orthorhombic BiAu (Fddd)
functional: DFT (PBEsol)
energy of formation: -0.03 eV per atom

tetragonal InHg<sub>2</sub>AgS<sub>4</sub> (I-42m)
functional: PET-MAD-S 1.6 (machine-learned potential)
energy of formation: -0.41 eV per atom